{"compound": "trigonal AgSbSeTe", "space_group": "P3m1, no. 156", "system": "(11-20) surface plane, 4.2 Å film", "method": "MACE-MPA-0 (machine-learned potential)", "surface energy [J/m^2]": 0.09}
{"compound": "rhombohedral MoSeTe", "space_group": "R3m, no. 160", "system": "two-dimensional crystal, 3 layers", "method": "PBE+D3(BJ)", "average nearest-neighbour interatomic distance [angstrom]": 2.595, "thickness between the outermost atoms [angstrom]": 16.73, "average interlayer spacing [angstrom]": 6.618}
{"compound": "trigonal Cd3SeTe2", "space_group": "P3m1, no. 156", "system": "Bi incorporated on the Te sublattice (Bi(Te)) (site 3 of 4), 1 in 12", "method": "PBEsol", "unit cell dimension a [angstrom]": 4.485, "c-axis length [angstrom]": 22.23, "mean dopant–neighbour distance over the 4 closest atoms [angstrom]": 2.824, "relative variation of the volume per atom [%]": 0.290}
{"compound": "rhombohedral GeSb2Se2Te2", "space_group": "R3m, no. 160", "method": "rev-vdW-DF2", "hole effective mass m_h* harmonically averaged over directions [m_0]": 0.294}
{"compound": "Hf6ZrInN8", "space_group": "Fm-3m", "method": "PBE", "average DOS within approximately ±0.4 eV of the Fermi level [states/eV per atom]": 0.296}
{"compound": "ordered In0.5Ga0.5S", "system": "neutral In vacancy (V(In)) in a sheet, 36-atom cell", "method": "r2SCAN", "remark": "doubtful", "CBM depth below vacuum [eV]": 6.39}
{"compound": "monoclinic LiAlW2O8", "space_group": "P2, no. 3", "method": "HSE06@PBE", "calculated band gap E_g [eV]": 4.85}
{"compound": "orthorhombic MgSiP2O8", "space_group": "Amm2, no. 38", "system": "neutral P vacancy (V(P)) (site 1 of 2), 24-atom cell, from the pure elements", "method": "PBEsol", "remark": "doubtful", "defect formation enthalpy ΔH_f [eV]": 9.49}
{"compound": "HfVGe", "system": "(001) slab, about 7 Å thick (on the ordered crystal's own axes), with Pb for the outermost Ge", "method": "MS2", "E_vac − E_F [eV]": 3.73}
{"compound": "rhombohedral TiVO3", "space_group": "R3c, no. 161", "system": "neutral native O interstitial (O(i)), 40-atom cell, from the pure elements", "method": "AM05", "remark": "not the ground state; doubtful: it includes the strain energy of another functional's geometry", "defect formation enthalpy ΔH_f [eV]": -1.65}
{"compound": "orthorhombic ordered Co2Hf0.5Zr0.5Si2", "space_group": "Cmmm, no. 65", "method": "PBEsol", "average DOS within approximately ±0.4 eV of the Fermi level [states/eV per atom]": 0.555, "G_Hill [GPa]": 117.5, "Hill-averaged Young's modulus [GPa]": 295.6, "highest phonon frequency at q = 0 for the cell used in the calculation [cm⁻¹]": 524.2, "mixing energy relative to Co2HfSi2 and Co2ZrSi2 in the I4/mmm structure [meV/atom]": 0.125, "VRH Poisson's ratio": 0.258}
{"compound": "GeBi2Se2Te2", "space_group": "R3m", "system": "neutral Se-on-Bi antisite (site 1 of 2), 28-atom cell", "method": "rev-vdW-DF2", "average outward movement of the atoms coordinating the defect site [angstrom]": 0.046, "maximum atomic displacement in the host lattice [angstrom]": 0.214}
{"compound": "TiH2", "system": "(111) slab, about 10 Å thick, with Br for the outermost H", "method": "PBEsol", "E_vac − E_F [eV]": 3.42}
{"compound": "spinel GeFe2O4", "method": "PBEsol", "unit cell dimension a [angstrom]": 8.342, "experimental value": "a = 8.409 Å (spinel, natural brunogeierite)"}
{"compound": "tetragonal GeSi5", "space_group": "I-4m2, no. 119", "system": "As incorporated on the Si sublattice (As(Si)) (site 1 of 3), 1 in 25", "method": "LDA", "remark": "doubtful: it includes the strain energy of another functional's geometry", "substitution energy E_sub [eV]": 0.42}
{"compound": "NbWS4", "space_group": "Pm", "method": "rev-vdW-DF2", "volume [Å³/atom]": 18.4}
{"compound": "hexagonal Si2CGe", "space_group": "P6_3mc, no. 186", "system": "P incorporated on the C sublattice (P(C)), 1 in 8", "method": "PBE", "unit cell dimension a [angstrom]": 3.542, "c-axis length [angstrom]": 11.88, "mean dopant–neighbour distance over the 4 closest atoms [angstrom]": 2.381, "relative variation of the volume per atom [%]": 4.790}
{"compound": "trigonal ReW2O9", "space_group": "P-3m1, no. 164", "method": "MACE-MPA-0 (machine-learned potential)", "bulk modulus B [GPa]": 204}
{"compound": "orthorhombic PtPdGeSi", "space_group": "Pmn2_1, no. 31", "system": "(100) surface plane, 5.4 Å film", "method": "PBEsol", "surface energy [J/m^2]": 1.51}
{"compound": "CoNiIn2", "space_group": "P4/mmm", "system": "(110) surface, 6.6 Å film", "method": "r2SCAN", "remark": "doubtful", "E_vac − E_F [eV]": 4.55}
{"compound": "trigonal CdBe3S3Se", "space_group": "P3m1, no. 156", "system": "Sb incorporated on the S sublattice (Sb(S)) (site 1 of 3), 1 in 12", "method": "r2SCAN", "unit cell dimension a [angstrom]": 3.636, "c-axis length [angstrom]": 12.53, "mean distance between the dopant and the closest atom [angstrom]": 2.367, "relative variation of the volume per atom [%]": 1.832}
{"compound": "spinel ZnIn2O4", "method": "PBEsol", "calculated band gap E_g [eV]": 1.22}
{"compound": "α-MoO3", "system": "two-dimensional crystal, 2 layers", "method": "rev-vdW-DF2", "ionization potential (IP) [eV]": 8.67, "experimental value": "MoO3 (Pnma): ionisation energy 9.5 eV"}
{"compound": "monoclinic ordered Ga0.75Al0.25P0.75As0.25", "space_group": "Cm, no. 8", "system": "(010) surface plane, 9.8 Å film", "method": "PET-OMAD-S (machine-learned potential)", "surface energy [J/m^2]": 0.84}
{"compound": "hexagonal TaMoS4", "space_group": "P-6m2, no. 187", "method": "LDA", "average DOS within approximately ±0.4 eV of the Fermi level [states/eV per atom]": 0.333}
{"compound": "rutile CoF2", "system": "(001) surface plane, 6.4 Å film", "method": "PBEsol", "calculated band gap E_g [eV]": 0.00}
{"compound": "monoclinic TiNbGeSi3", "space_group": "C2, no. 5", "system": "(100) surface plane, 8.4 Å film", "method": "PBEsol", "average DOS within approximately ±0.2 eV of the Fermi level [states/eV per atom]": 0.568}
{"compound": "monoclinic PdPtSe4", "space_group": "P2_1/c, no. 14", "method": "PBE", "remark": "doubtful: it includes the strain energy of another functional's geometry", "formation energy per atom [eV per atom]": -0.20}
{"compound": "hexagonal Cu3Sn", "space_group": "P6_3/mmc, no. 194", "system": "Co incorporated on the Cu sublattice (Co(Cu)), 5.56% Co", "method": "PBEsol", "average DOS within approximately ±0.4 eV of the Fermi level [states/eV per atom]": 0.363, "spin polarization around the Fermi energy [%]": -5.79}
{"compound": "monoclinic CdSn2O3", "space_group": "C2/m, no. 12", "method": "PBE0@PBE", "calculated direct gap E_g,dir [eV]": 3.075}
{"compound": "orthorhombic TaWO4", "space_group": "Cmmm, no. 65", "system": "Br incorporated on the O sublattice (Br(O)) (next to 2 Ta and 1 W), 25% Br", "method": "PBEsol", "average DOS within approximately ±0.4 eV of the Fermi level [states/eV per atom]": 0.417}
{"compound": "PdPtSi2", "space_group": "Pmn21", "system": "(100) surface, 5.4 Å film", "method": "PBE", "E_vac − E_F [eV]": 4.68}